We ran r²SCAN on Zr3PdPt2In2Al [Amm2, orthorhombic] and found that its Fermi-level DOS including spin-orbit effects is 0.26 per eV per atom. We ran r²SCAN on Ag2TeO4 [Pbam] and found that its mean Bader charge on silver atoms is 0.71 e, its mean Bader charge on tellurium atoms is 3.26 e and its mean Bader charge on oxygen atoms is -1.17 e. We ran r²SCAN+rVV10 on Ca3AuSb2 [Pnma, orthorhombic] and found that its magnetic moment is 0.15 μB/atom. When Y4PdZn2Al [R-3m, rhombohedral] is calculated with r²SCAN, the unsigned quadrupole coupling constant (QCC) of Zn is 1.14 MHz, the highest-frequency Zn NQR line is 0.341 MHz, the electric field gradient Vzz at Al is -0.55 ×10²¹ V/m², the asymmetry parameter of the electric field gradient at Al is 0.00, the unsigned quadrupole coupling constant (QCC) of Al is 1.96 MHz and the highest-frequency Al NQR line is 0.588 MHz. We ran r²SCAN on La2CCl [R-3m] and found that its imaginary part of the interband dielectric function at 3 eV is 3.6 and its imaginary part of the interband dielectric function at 5 eV is 5.1. We ran r²SCAN on CsCu(SO4)2 [C2/m, monoclinic] and found that its effective electron mass in the a direction is 3.0 m0 and its effective mass of electrons along the crystallographic b axis is 5.2 m0. We ran r²SCAN+rVV10 shifted to the HSE06 gap on RbSH [P2_1/m, monoclinic] and found that its long-wavelength refractive index is 1.69, its clamped-ion dielectric permittivity ε(∞) is 2.85, its index of refraction at 589 nm is 1.72, its birefringence Δn at long wavelengths is 0.005, its double refraction for 589 nm light is 0.011 and its Abbe's number is 27. We ran r²SCAN on Y3CuAl2 [P4/mmm] and found that its imaginary part of the interband dielectric function at 0.5 eV is 31, its imaginary part of the interband dielectric function at 0.75 eV is 23, its imaginary part of the interband dielectric function at 1 eV is 25, its imaginary part of the interband dielectric function at 1.25 eV is 26, its imaginary part of the interband dielectric function at 1.5 eV is 23 and its imaginary part of the interband dielectric function at 2 eV is 23. We ran r²SCAN+rVV10 shifted to the HSE06 gap on Y2InCl7 [Pnma, orthorhombic] and found that its E_onset (direct absorption, α = 1/μm) is 4.95 eV, its calculated E_onset − Eg is 0.25 eV, its E_onset (direct absorption, α = 10/μm) is 5.16 eV, its 589 nm absorption coefficient due to k-conserving transitions is 0.00 per μm and its ideal PCE at 0.5 μm absorber thickness (direct transitions only) is 0.0 %. When BaAgNbSe4 [P2_1/m, monoclinic] is calculated with r²SCAN+rVV10, the mean atoms-in-molecules (AIM) basin volume for Ag is 21.8 Å^3, the mean atoms-in-molecules (AIM) basin volume for Ba is 28.3 Å^3, the mean atoms-in-molecules (AIM) basin volume for Nb is 15.0 Å^3 and the mean atoms-in-molecules (AIM) basin volume for Se is 33.8 Å^3. When YbCu [Pnma] is calculated with r²SCAN, the reflectivity (450 nm) is 61 %, the reflectivity (550 nm) is 66 %, the reflectivity (633 nm) is 69 % and the reflectivity (650 nm) is 69 %. We ran r²SCAN+rVV10 on K3TlCl6 [P2_1/c, monoclinic] and found that its G is 6.5 GPa, its E is 17.6 GPa, its Poisson coefficient is 0.34, its mass per unit volume is 3.01 g/cm³, its bulk modulus under hydrostatic loading is 18.0 GPa and its universal anisotropic index is 2.4. We ran r²SCAN on YAuAl2 [Cmcm, orthorhombic] and found that its reflectivity (450 nm) is 57 %, its reflectivity (550 nm) is 58 %, its reflectivity (633 nm) is 55 % and its reflectivity (650 nm) is 55 %. When CuAu [C2/m, monoclinic] is calculated with r²SCAN, the electric field gradient Vzz at Cu is 0.79 ×10²¹ V/m², the asymmetry parameter of the electric field gradient at Cu is 0.56, the unsigned quadrupole coupling constant (QCC) of Cu is 4.20 MHz and the highest-frequency Cu NQR line is 2.21 MHz. When InBi3 [C222, orthorhombic] is calculated with r²SCAN+rVV10, the In 5s PDOS per atom integrated over occupied states is 1.4, the In 5s-band center vs. EF (occupied states) is -4.93 eV, the In 5p PDOS per atom integrated over occupied states is 1.8, the Bi 6s PDOS per atom integrated over occupied states is 1.8, the Bi 6s-band center vs. EF (occupied states) is -10.84 eV and the Bi 6p PDOS per atom integrated over occupied states is 3.1. When alpha-Ca2P2O7 is calculated with r²SCAN, the electron effective mass is 0.53 m0.